{"compound": "Ni-site Si in amorphous Ni55W45", "system": "averaged over sites", "method": "r²SCAN", "remark": "not checked against measurements; a learned potential made the glass; only 2 sites gave a value; sites were chosen for an easy hop of the host's atom", "attractive interaction energy with a neighbouring Ni vacancy (negative if repulsive) [eV]": 0.08, "activation barrier for a jump into an adjacent vacant Ni site [eV]": 1.21}
{"compound": "Sb on Ni's site in amorphous Ni50Zr50", "system": "mean over sites", "method": "RPBE on r2SCAN geometries", "remark": "not checked against measurements; a learned potential made the glass; only 1 site gave a value; sites were chosen for an easy hop of the host's atom", "attractive interaction energy with a neighbouring Ni vacancy (negative if repulsive) [eV]": -0.02, "activation barrier for a jump into an adjacent vacant Ni site [eV]": 0.59}
{"compound": "Ni-site Ge in amorphous Ni55W45", "system": "averaged over sites", "method": "RPBE on r2SCAN geometries", "remark": "not checked against measurements; a learned potential made the glass; only 2 sites gave a value; sites were chosen for an easy hop of the host's atom", "attractive interaction energy with a neighbouring Ni vacancy (negative if repulsive) [eV]": 0.11, "activation barrier for a jump into an adjacent vacant Ni site [eV]": 0.85}